Calculated properties

1. PdNiSi₂(010) (space group Pmmn), t_film = 9.9 Å: r2SCAN DOS near E_F (about ±0.2 eV) 0.315 states/eV per atom
2. FePTe₃ (space group C2/m), two-dimensional structure, 2-layer stack: RPBE (remark: doubtful) DOS near E_F (about ±0.2 eV) 0.694 states/eV per atom
3. HfTaSi₂ (space group R3̄m): PBEsol DOS near E_F (about ±0.2 eV) 0.542 states/eV per atom, average Fermi velocity 4.745 10⁵ m/s
4. Ti₂O, film, in (101̄0) orientation,, thickness ≈ 10 Å, Ge substituted for the outermost Ti: PBE DOS near E_F (about ±0.2 eV) 0.518 states/eV per atom
5. RhCo, film, in (100) orientation,, approximately 8 Å in thickness, {0001}-oriented in the parent hexagonal frame, ruthenium in place of the outermost cobalt: AM05 DOS near E_F (about ±0.2 eV) 1.551 states/eV per atom, spin polarisation of the electronic states near the Fermi level 6.99 %, max. atomic spin moment m_s 1.336 μ_B
6. BaSi₂, film, in (112̄0) orientation,, thickness ≈ 10 Å, Sr substituted for the outermost Ba: LDA DOS near E_F (about ±0.2 eV) 0.344 states/eV per atom
7. WMo(010) (space group Cmmm), t_film = 6.7 Å: PBEsol (remark: doubtful) DOS near E_F (about ±0.2 eV) 0.881 states/eV per atom
8. ZrTiGe₂Si₂(100) (space group C2), t_film = 8.8 Å: PBE DOS near E_F (about ±0.2 eV) 0.514 states/eV per atom